Computed values

Formula & Symmetry & System & Theory & Result \\
\hline
Sr3B2S6 & C2/c & Mn on Sr's site, site 8f at 0.16 0.49 0.59, in the growth that favours it most & r²SCAN with HSE06 band edges & formation energy at the VBM for charge state +1 0.69 eV; formation energy at the VBM for charge state 0 1.21 eV \\
monoclinic PdAuZn$_4$ & No. 12 & - & r²SCAN & principal EFG component V$_{zz}$ at the Au site 4.38 ×10²¹ V/m²; Au quadrupolar asymmetry parameter η$_Q$ 0.84 \\
cubic Fr$_2$NaMoBr$_6$ & No. 225 & - & r²SCAN + SOC & magnetocrystalline anisotropy coefficient 0.0017 MJ/m³; magnetic anisotropy energy (MAE) 0.0035 meV per magnetic atom \\
rhombohedral Ca$_2$HgOsO$_6$ & No. 146 & - & r²SCAN shifted to the HSE06 gap & direct absorption coefficient at 589 nm 30 per μm \\